Simulation summary

Formula, Space group, Method, Electron density-of-states effective mass [mₑ], Nc at 300 K [cm^-3], Energy distance from the lowest conduction band to the next [eV], mh* [mₑ], DOS effective mass m*_DOS (holes) [mₑ], Effective density of states at the valence band edge at 300 K [cm^-3]
Sr-åkermanite (MgSr2Si2O7), -, r²SCAN, 0.46, 7.8e+18, 1.74, 4.3, 8.3, 6e+20
Nb3CuO8, P21/c, r²SCAN, 6.3, 4e+20, 0.00, 9.5, 11, 9e+20
RbZn4Sb3O12, R3, r²SCAN, 0.28, 3.8e+18, 2.89, 8.1, 18, 2e+21
AlAuYLi, F-43m, r²SCAN, 1.8, 6.3e+19, 2.08, 0.34, 1.9, 6.4e+19